DFT results

## rhombohedral Mg3CdZn3O7 (space group R3m), +1.2% isotropic strain within the (0001) plane
r²SCAN results
a-axis length: 3.299 Å
cell length c: 56.22 Å
mass density: 4.638 g/cm3
average nearest-neighbor distance: 1.984 Å
minimum first-shell distance around O: 1.953 Å
d_max from O to its first coordination shell: 2.219 Å

## MgTi3Co4 (space group R-3m)
v2-sregTM results
total magnetic moment per atom: 0.26 μB/atom

## orthorhombic Mg2Cd3SeSTe3 (space group C222_1)
TASK results
electron effective mass: 0.25 m_0

## rhombohedral In4NSb3 (space group R3m), at p = 1.5 GPa
r²SCAN results
volumetric strain: -2.911 %

## willemite-II Si3N4 (space group I-43d), +0.5% isotropic strain within the (001) plane
MACE-MPA-0+D3(BJ) (machine-learned potential) results
strain energy per atom: 0.549 meV atom⁻¹
mean in-plane normal stress in the tension-positive convention: 1.858 GPa

## tetragonal Sc2CoPb (space group P4/mmm)
HSE06 results
remark: doubtful
total magnetic moment per atom: 0.18 μB/atom

## monoclinic PdCu4Ag2In2 (space group C2/m)
PET-OMat-S (machine-learned potential) results
lowest ω_opt(Γ) (< 0 if imaginary): 59.41 1/cm

## triclinic C12H8N2O4 (space group P-1), at p = 1 GPa
MS0 results
calculated minimum direct band gap: 2.875 eV